DFT results

the reaction HI* → H* + I* on Ir(111) precovered with 1.9 (Cp) per nm², 1.61 nm² cell; optB88-vdW//rev-vdW-DF2 (remark: the same calculation in rev-vdW-DF2 missed its lab check on clean surfaces' barriers; the layer rearranges into a lower form than its reference; the layer has a lower arrangement that the search missed; counts from the reactant's rearranged layer; the top may be too high, as its layer is in a higher form than the reactant's; the saddle is mainly another motion than the bond's breaking); reaction barrier measured from the adsorbed reactant: 0.25 eV
(101) α-cristobalite SiO$_2$ bearing 4.9 NH$_2$ groups per nm², etch step (*O)3Si(NH2) + HF(g) → (*O)2SiF(NH2) + *OH (HF breaking the Si-O back bond, with a neighbouring group of the surface as the proton's relay), 1.63 nm² slab model; r2SCAN+rVV10 (remark: this method missed its lab check on barriers; the surface is metastable, as it has a lower form); activation energy E$_a$ with respect to the adsorbed reactant state: 1.37 eV; TS energy relative to isolated reactants: 0.62 eV; ΔE‡_rev: 0.94 eV
Ni(cyclo-CCHCHCHCH)(NO) adsorbed on the Al termination of Ni$_2$Al$_3$(10$\bar{1}$1); RPBE//rev-vdW-DF2 (remark: the same calculation in rev-vdW-DF2 missed its lab check; some starts fell apart, so it may be short-lived); E$_f$ [Ni(s)/CH$_4$(g)/NH$_3$(g)/H$_2$O(g)/H$_2$(g) references]: 8.11 eV
diamond (carbon), Mg–N defect pair (Mg$_{C}$–N$_{C}$), charge +1, spin 1, about C3v symmetry, nucleus: C with 4 C at 1.48 to 1.55 Å, 1.48 Å from the atom with the most spin, mean of 3 alike; PBEsol on HSE06 geometries; ¹³C isotropic hyperfine parameter a$_{iso}$: -5.27 MHz; ¹³C anisotropic hyperfine parameter b (A∥ = a + 2b): 1.09 MHz; net unpaired spin inside the atomic Voronoi polyhedron: 0.010 electrons